| formula | symmetry | system | functional | remark | result |
|---|---|---|---|---|---|
| CaAu2Si2 | Fmmm | - | mBEEF | - | density of states within about 0.4 eV of the Fermi level 0.267 states/eV per atom |
| Zr2Fe3Ni | R-3m | neutral Fe-on-Ni antisite, 24-atom cell | DFT-PBEsol | not the ground state; doubtful | net spin moment of the cell 15.38 μB |
| LaPd4Sn2 | P42/mnm | (100) surface, 4.0 Å film | DFT-HSE06 | - | computed band gap 0.00 eV |
| LaSnO | P4/nmm | (100) surface, 4.0 Å film | DFT-HSE06 | doubtful | density of states within about 0.2 eV of the Fermi level 0.158 states/eV per atom |
| Sn2GeSi4C3 | Cm | - | OFR2 | doubtful: it includes the strain energy of another functional's geometry | formation energy 0.30 eV per atom |
| Sc3NiAl5 | P31m | neutral antisite Sc on the Al sublattice (6-fold site), 27-atom simulation cell | AM05 | - | density of states within about 0.4 eV of the Fermi level 0.488 states/eV per atom |
| MgSnO2 | Ama2 | (010) facet, film thickness 9.3 Å | DFT-HSE06 | - | computed smallest direct gap 2.612 eV |
| C | Fd-3m | Ni on a lattice site, 1-in-54 replacement | DFT-r2SCAN | - | lattice constant a 3.596 Å; mean distance from the doped site to its 4 nearest neighbours 1.762 Å; change in volume per atom 2.773 % |
| SrCa2Au | Pnma | (010) facet, film thickness 9.9 Å | DFT-PBEsol | - | computed band gap 0.00 eV |
| Ba2ZrPdO6 | Fm-3m | Ta on the Zr site, 1-in-4 replacement | DFT-r2SCAN | doubtful | net spin moment of the cell 0.407 μB; largest spin moment on one atom 0.099 μB |
| NbMo2Pt | Ama2 | - | DFT-HSE06 | doubtful: it includes the strain energy of another functional's geometry | formation energy -0.23 eV per atom |
| LaCoNiAs2 | Cmme | Si on the As site (4-fold site), 1-in-12 replacement | DFT-HSE06 | - | substitution energy 0.42 eV |
| Ag2WSe4 | - | sheet | rev-vdW-DF2 | - | ionization potential 5.25 eV |
| HBiSe2O6 | - | neutral O vacancy (site 5 of 6) in a sheet, 30-atom simulation cell | HISS | - | computed widest gap near the Fermi level 3.832 eV; computed gap between filled and empty levels 3.832 eV |
| Ni4AuIn | F-43m | Sn on the Au site, 1-in-4 replacement | DFT-HSE06 | not the ground state; doubtful | density of states within about 0.4 eV of the Fermi level 0.627 states/eV per atom |
| ZnAl2O4 spinel | - | Sc on the Al site, 1-in-16 replacement | DFT-PBEsol | - | substitution energy -0.51 eV |
| Ta3C2 | R-3m | - | r²SCAN+D3(BJ)-ATM | - | density of states within about 0.4 eV of the Fermi level 0.311 states/eV per atom |
| Cd3ZnS3Te | P3m1 | (11-20) facet, film thickness 10.3 Å | DFT-HSE06 | - | surface energy 0.17 J/m² |
| MgScGa | P-62m | (10-10) surface, 18.1 Å film | DFT (LDA) | - | density of states within about 0.2 eV of the Fermi level 0.537 states/eV per atom |
| ordered BaS0.25Se0.75 | R-3m | (11-20) facet, film thickness 9.2 Å | DFT (LDA) | - | computed smallest direct gap 2.347 eV |
| 6R-TaS2 | - | As on the Ta site (site 2 of 2), 1-in-8 replacement | DFT-r2SCAN | - | density of states within about 0.4 eV of the Fermi level 0.323 states/eV per atom |
| CaCu4Zn4 | I4/m | (101) facet, film thickness 7.6 Å | PBEsol+D3(BJ) | - | work function 4.06 eV |
| Ga4AlP4Sb | Cm | - | MACE-MPA-0+D3(BJ) (machine-learned potential) | - | volume 21.6 Å³ per atom |
| Zr3AuC | Cmcm | (110) surface, 9.7 Å film | DFT-HSE06 | - | density of states within about 0.2 eV of the Fermi level 0.486 states/eV per atom |
| cubic Nb3Sn | - | Sb on the Sn site, 1-in-8 replacement | AM05 | - | density of states within about 0.4 eV of the Fermi level 1.156 states/eV per atom |
| ordered LaP0.2Sb0.8 | I4/mmm | (100) facet, film thickness 9.0 Å | DFT-HSE06 | - | ionization potential 3.64 eV |
| InGa5N3PAs2 | Cm | - | DFT-PBEsol | - | volume 17.0 Å³ per atom |
| TiCr2 | Fd-3m | Y substituting for Ti, 1 in 8 | DFT-PBEsol | - | substitution energy 2.21 eV |
| Rb2CuAuCl6 | I4/mmm | neutral antisite Cl on the Au sublattice, 40-atom simulation cell | DFT-r2SCAN | - | mean outward shift of the defect site's first shell of neighbours 0.440 Å; largest shift of a host atom 0.440 Å |
| TiNi2Cu | P4/mmm | (110) facet, film thickness 10.7 Å | r²SCAN+rVV10 | - | work function 4.74 eV |
| AgCd2InS4 | Cm | Bi on the S site (next to 1 Ag, 1 Cd and 2 In), 1-in-16 replacement | DFT-HSE06 | doubtful: the cell isn't fully relaxed | substitution energy 2.37 eV |
| Pd9Al2Bi | P4/mmm | neutral Al vacancy, 48-atom simulation cell | HSE03 | - | density of states within about 0.4 eV of the Fermi level 0.446 states/eV per atom |